r2SCAN meta-GGA run on ordered LiSr0.75Ca0.25Ga0.75Al0.25N2 (P-1, No. 2) finished: net magnetization = 0.00 μB per atom
r2SCAN meta-GGA run on C4Ta3Y (01-18) (R-3m, No. 166) (remark: on (01−18), N next to Y, H to C and Y) finished: ΔE‡_diss(NH3*, r²SCAN) = 0.74 eV, NH3 dissociation TS energy (r2SCAN) = -0.27 eV
r2SCAN meta-GGA run on Al2Re (001) (Immm, No. 71) finished: work function = 3.39 eV
r2SCAN+D4 run on GaSiTe (P-3m1, No. 164) finished: bulk modulus B = 32 GPa
r2SCAN meta-GGA run on MoTaW2 (C2/m, No. 12) finished: ΔEf = -0.11 eV/atom
r2SCAN+rVV10 run on Bi2PtO4 (P4/ncc) finished: ρ_calc = 10.26 g/cm^3, energy relative to the most stable decomposition products = 39 meV per atom, E_coh = 4.33 eV/atom, N(EF) = 0.16 per eV per atom
r2SCAN+rVV10 run on Ag2S4SiSr (010) (I222, No. 23) finished: surface formation energy = 0.50 J m-2
G0W0@r2SCAN (with r2SCAN's spin-orbit coupling added) run on Bi2F10Hg3O (P1, No. 1) finished: smallest direct bandgap in single-shot GW (G₀W₀) with spin–orbit effects = 4.93 eV, smallest vertical gap minus band gap by single-shot GW including spin-orbit effects = 0.05 eV